We ran PBEsol on the (010) face of Au3In2Bi [Cmcm] (t_film = 7.7 Å) and found that its work function is 4.10 eV.